First-principles data

Crystal	System	Theory	Remark	Result
zinc-blende BP	As interstitial (As_i), charge state +1, free-carrier scattering neglected, defect concentration 1 × 10²⁰ cm⁻³	HSE06 (partly with r2SCAN force constants) + T-matrix and Boltzmann transport	the same calculation in r2SCAN missed its lab check on dopants that give free carriers; from a small supercell, whose images affect the defect strongly	200 K lattice thermal conductivity 189 W/mK; 400 K lattice thermal conductivity 101 W/mK; 600 K lattice thermal conductivity 75.8 W/mK
OH-terminated anatase TiO2(001) with 4.7 terminal OH groups per nm²	reaction OH* + H2O2 → OOH* + H2O (surface group's replacement), cell cross-section 1.28 nm² parallel to the surface	transition-state theory on HSE06-D3(BJ)//r2SCAN+rVV10	not checked against measurements; a higher saddle may lie on the way; the products lie above the transition state	lg(k/s⁻¹), adsorbed state → TS, at 300 °C 5.6; lg(k/s⁻¹), adsorbed state → TS, at 400 °C 6.7
h-BN	vacancy–O complex (V_B–O_N), at the measured lattice, charge -1, spin 1/2, about C2v symmetry, nucleus: B with 3 N at 1.43 to 1.45 Å, 3.77 Å from the atom with the most spin, mean of 2 alike	r2SCAN on HSE06 geometries	in a test radical the isotropic part was over 25% off the all-electron value	a_iso(¹¹B) 2.18 MHz; A_dip(¹¹B) (A∥ = A_iso + 2A_dip) 0.57 MHz
ZrO2:Al,H (P21/c monoclinic) with 3.12% cation-site Al and 1.56% anion-site H	no applied stress, one SQS realization with cell contents Zr31AlO63H	HSE06	not checked against measurements	calculated energy band gap (counting any defect levels) 5.18 eV